DFT results

| Formula | Space group | Case | Functional | Density of states within about 0.4 eV of the Fermi level [states/eV per atom] |
|---|---|---|---|---|
| tetragonal ZrNiGe2 | P4/nmm | Ti at the Zr position, substitution level 1/8 | HSE06 | 0.461 |
| tetragonal HfNi2Si2 | I4/mmm | Li at the Si position, Li doping level: 25% | PBEsol | 0.635 |
| tetragonal Pt5Pd | P4/mmm | neutral B interstitial, 24-atom simulation cell | r2SCAN | 1.355 |
| rhombohedral MgSnIn4S8 | R3m | - | LDA | 0.207 |
| Ba3LaAg4 | P4/mmm | - | vdW-DF-cx | 0.858 |
| hexagonal Zr5Ga3 | P6_3/mcm | Al at the Ga position, Al doping level: 8.33% | PBEsol | 0.971 |
| monoclinic MoSi2O6 | C2/c | - | PBEsol | 0.152 |
| Ti4TaN4 | I4/m | W substituting for Ti, 1 in 16 | PBEsol | 0.408 |